Computed values

defect chalcopyrite mercury selenogallate (+0.75% uniaxial strain along [001]) was studied in CHGNet 0.3.0+D3(BJ) (machine-learned potential), where its energy relative to the unstrained cell equals 0.088 meV/atom and its uniaxial stress, positive in tension equals 0.145 GPa.

Al5As4P in Cm was studied in TPSS (remark: doubtful), where its mean electron effective mass equals 0.31 m_e.